crystal & space group & system & theory & remark & result \\
\hline
alpha-quartz silicon(IV) oxide & #154 & $\mathrm{Pt_{Si}}$ center, charge 0, spin 1, about C2 symmetry, nucleus: O with 1 Si at 1.62 Å and 1 Pt at 1.87 Å, 1.87 Å from the atom with the most spin, mean of 2 alike & r²SCAN on HSE06 geometries & - & quadrupole coupling eQVzz/h of ¹⁷O -5.86 MHz; net spin on the atom (in its Voronoi cell) 0.230 electrons \\
3C-carborundum & #216 & $\mathrm{Ni_{i}}$ center & DD-RSH-CAM & a lower state may be missing; this method missed its lab check on levels & emission width at 300 K (hole capture at charge 0) 0.49 eV \\